Calculated properties

PBE0-D3(BJ)//ωB97X-D3(BJ) predicts that the gas-phase dissociative ionization e⁻ + AsH(NEtMe)2 → AsH(NEtMe) + NEtMe⁺ (rearranged) + 2 e⁻ (remark: not checked against measurements) has a 0 K thermochemical limit for the reaction of 7.43 eV.

PBEsol ΔSCF on r2SCAN+rVV10 geometries gives a C atom (bonded to H and 2 C; one of 5 alike) of intact adsorbed PhSH on non-crystalline HfO2 carrying 6.7 OH per nm² of surface (areal coverage of 0.84 per square nanometer) (remark: not checked against measurements; one small patch, and a learned potential made the glass) a core-level C 1s binding-energy shift (relative to C bonded to H and 2 C in gaseous PhSH, a mean over 5 such atoms) of -0.75 eV.

PBEsol on HSE06 geometries predicts that nitrogen on the oxygen site next to yttrium on the germanium site in α-quartz germanium dioxide in P3_121, No. 152 (charge 0, spin 1, about C1 symmetry, nucleus: O with 2 Ge at 1.74 Å, 3.03 Å from the atom with the most spin) has a ¹⁷O isotropic hyperfine coupling constant of -4.47 MHz, a uniaxial hyperfine constant b of the oxygen-17 nucleus (A∥ = a + 2b) of -1.29 MHz, a ¹⁷O nuclear quadrupole coupling e²Qq/h of -7.38 MHz and a Voronoi spin population of the atom of 0.016 electrons.

r2SCAN gives an O atom (bonded to 3 Ga; 3.94 Å from the defect) at an O vacancy (charge +2; the missing O was bonded to 1 In and 2 Ga; nearest metals Ga at 2.1 Å, In at 2.3 Å, Ga at 2.4 Å, Ga at 3.0 Å and In at 3.5 Å) in amorphous In-Ga oxide (In:Ga = 1:1) (remark: such values missed their lab check; a learned potential made the glass) a C_Q(¹⁷O) of 4.50 MHz and an EFG tensor asymmetry of 0.34.

HSE06 gives a single germanium vacancy near the boundary between SiO2 and (001) Si0.5Ge0.5 pseudomorphically strained to silicon (4.9 Å into Si0.5Ge0.5 from interface 2, local environment 2 Ge + 2 Si) (remark: one site in one model; this method missed its lab check) an isotropic part of the 29Si hyperfine tensor at the atom with the largest spin, charge state +1 of -307.1 MHz.

r2SCAN predicts that an O atom (bonded to 2 In and 1 Zn; 3.75 Å from the defect) at an O vacancy holding two H (charge +2; as one H on metal and a hydroxyl; the missing O was bonded to 4 In; nearest metals In at 2.2 Å, In at 2.2 Å, In at 2.5 Å, Zn at 3.0 Å and In at 3.1 Å) in amorphous In-Ga-Zn oxide (In:Ga:Zn = 2:1:3) (remark: such values missed their lab check; a learned potential made the glass; includes a lasting rearrangement of the glass) has a C_Q(¹⁷O) of -3.72 MHz and an EFG tensor asymmetry of 0.76.

DD-PBE0 on HSE06 geometries gives phosphorus on the carbon site next to vanadium on the silicon site in 4H-silicon carbide (4H polytype, charge 0, spin 1, on the quasi-cubic site of C and the quasi-cubic site of Si, about C3v symmetry, nucleus: C with 3 Si at 1.84 Å and 1 V at 1.99 Å, 1.99 Å from the atom with the most spin, mean of 3 alike) a carbon-13 contact hyperfine coupling of -9.61 MHz, an anisotropic ¹³C HFC A_aniso (A∥ = A_iso + 2A_aniso) of 1.53 MHz and a Voronoi spin population of the atom of 0.010 electrons.

r2SCAN gives Pt in Fm-3m (in tension along [100], other stresses relaxed) (remark: a lower, probably false magnetic state was set aside; past the first instability in r2SCAN) a smallest Christoffel matrix eigenvalue ρv² over all directions at 7.5% tensile strain of -9.0 GPa, a smallest Christoffel matrix eigenvalue ρv² over all directions at 10% tensile strain of -20.0 GPa, a smallest Christoffel matrix eigenvalue ρv² over all directions at 15% tensile strain of -48.3 GPa and a smallest Christoffel matrix eigenvalue ρv² over all directions at 25% tensile strain of -81.8 GPa.

r2SCAN + T-matrix and Boltzmann transport gives vanadium on the indium site in indium gallium zinc oxide (ZnInGaO4) in R3m, No. 160 (ordered model, q = +1, S = 1/2, without phonon-carrier scattering, n_def = 1×10²⁰ cm⁻³) (remark: this method missed its lab check on dopants that give free carriers; the defect's scattering is probably a little low; leaves out scattering by the defect's spin or reorientation; the change in the bonds probably reaches beyond the atoms calculated; the real, disordered material conducts heat much less well) an average phonon-defect scattering rate at 0.5 THz due to force-constant changes only of 0.019 ns⁻¹, an average phonon-defect scattering rate at 1 THz due to force-constant changes only of 0.30 ns⁻¹, an average phonon-defect scattering rate at 1.5 THz due to force-constant changes only of 1.9 ns⁻¹, an average phonon-defect scattering rate at 2 THz due to force-constant changes only of 13 ns⁻¹, an average phonon-defect scattering rate at 3 THz due to force-constant changes only of 44 ns⁻¹ and an average phonon-defect scattering rate at 4 THz due to force-constant changes only of 58 ns⁻¹.

rev-vdW-DF2 gives AlHCl2 adsorbed on Al/Cu-terminated θ-CuAl2(101) a ΔZPVE on adsorption of 0.03 eV, a net Bader charge of the adsorbate of -0.45 e, a Δφ on adsorption at 1.41 nm² per adsorbate of 0.43 eV and an upper end of the adsorbate's harmonic vibrational spectrum of 1300 1/cm.

PBEsol (partly with r2SCAN force constants) + T-matrix gives fluorine on the arsenic site in zinc-blende indium arsenide (neutral, F relaxed off-center, resembling a vacancy-interstitial pair) (remark: not checked against measurements; the host's gap nearly or wholly closes in this functional; rough, as an atom is too loosely held to be harmonic) a lowest phonon scattering resonance frequency (sharp or broad) from phase-shift analysis of 0.94 THz.

r2SCAN on a learned potential's geometries gives an excess hydrogen atom in a-Cu60Zr40 (averaged over structural models) (remark: a learned potential made the glass) a mean elementary jump distance along the easiest system-spanning path of 1.4 Å.

HSE06 gives nickel on the magnesium site in rock-salt magnesium oxide (charge 0, spin 1, about Oh symmetry, nucleus: Ni with 6 O at 2.11 Å, part of the defect and with the most spin) (remark: transition-metal guests' couplings missed their lab check; the orbital term is left out, and may be large) a dipolar hyperfine parameter T for ⁶¹Ni (A∥ = A_iso + 2T) of 0.00 MHz.

r2SCAN predicts that an O atom (bonded to 3 Ga; 3.69 Å from the defect) at interstitial H (charge -1; as a hydroxyl; nearest metals Ga at 2.5 Å, Ga at 2.5 Å, Ga at 2.7 Å, Ga at 2.9 Å and Ga at 3.1 Å) in Ga2O3 in the amorphous phase (remark: such values missed their lab check; a learned potential made the glass; metals trap two of the electrons) has a C_Q(¹⁷O) of 5.63 MHz and an EFG tensor asymmetry of 0.32.

HSE06 on r2SCAN geometries gives an O atom (bonded to 3 Ga and 1 Zn; 2.87 Å from the defect) at interstitial H (charge +1; as a hydroxyl; nearest metals Zn at 2.2 Å, Zn at 2.5 Å, Ga at 2.7 Å, Zn at 2.7 Å and Ga at 2.8 Å) in amorphous Ga-Zn mixed oxide with a molar Ga-to-Zn ratio of 1:1 (remark: such values missed their lab check; a learned potential made the glass; includes a lasting rearrangement of the glass) a C_Q(¹⁷O) of 3.74 MHz.

r2SCAN+rVV10 gives Ir(100) + 6.8 F/nm² (adsorbed on the bare surface) (lateral cell area of 1.18 nm²) (remark: this method missed its lab check on level shifts) a work function (WF) of 6.29 eV and a Φ(modified) − Φ(unmodified) of 0.56 eV.